{"formula": "SiSn", "sg": "R3m", "case": "-1.5% biaxial strain in the (0001) plane", "xc": "GFN1-xTB (tight binding)", "atomic volume [A^3/atom]": 26.6}
{"formula": "NbTaSi2", "sg": "P4/mmm", "xc": "DFT (r2SCAN)", "atomic volume [A^3/atom]": 16.9}
{"formula": "VTaC2", "sg": "R-3m", "case": "+1% biaxial strain in the (10-10) plane", "xc": "PET-OMAD-S (machine-learned potential)", "atomic volume [A^3/atom]": 10.0}
{"formula": "Ba3HfTi2O9", "sg": "P4mm", "case": "-3% uniaxial strain along [001]", "xc": "MACE-MPA-0 (machine-learned potential)", "atomic volume [A^3/atom]": 13.6}